* the reaction HCN* → CN* + H* on Ru(0001): optB88-vdW//rev-vdW-DF2 (remark: the same calculation in rev-vdW-DF2 missed its lab check) activation barrier relative to the adsorbed reactant 0.75 eV, ETS relative to the gas-phase reactant -1.11 eV
* methylated a-SiO2 slab modeling SiOCH, bearing 2.8 Si-CH3 groups and 1.4 OH groups per nm², ethanol adsorbed, A = 1.45 nm² per cell: transition-state theory on HSE06-D3(BJ)//r2SCAN+rVV10 (remark: not checked against measurements; one patch of a glass that a learned potential made; the slab may have a lower form) molecular desorption activation energy from the local Arrhenius slope at 250 °C 0.66 eV, log10 of the molecular desorption rate constant in s⁻¹ at 150 °C 8.6, log10 of the molecular desorption rate constant in s⁻¹ at 250 °C 10.1, log10 of the molecular desorption rate constant in s⁻¹ at 350 °C 11.1, log10 of the molecular desorption rate constant in s⁻¹ at 450 °C 11.8
* reduced-density amorphous InGaZnO4 (ρ = 5.24 g cm⁻³), Ga atom (bonded to 4 O at 1.77 to 1.90 Å), pristine, quenched model 2: r²SCAN (remark: such values missed their lab check; a learned potential made the glass) ⁷¹Ga quadrupole coupling C_Q (eQV_zz/h) -24.1 MHz, EFG tensor asymmetry 0.39
* hydroxylated (-111) surface of monoclinic HfO2 with 2.3 terminal and 2.3 bridging OH groups per nm², surface Hf atom (bonded to 6 O, and to N of the adsorbate; 1.8 Å below the adsorbate-free surface's top heavy atom) beside intact adsorbed HNMe2, areal coverage of 0.76 per square nanometer: PBEsol ΔSCF on r2SCAN+rVV10 geometries (remark: its lab check passed, but had no case like this; its calibration, in a metal, may not carry over; less sure for a transition metal in a compound) Hf 4f7/2 XPS peak position on a binding-energy scale zeroed at the adsorbate-free surface's vacuum level and calibrated with one measured line 21.09 eV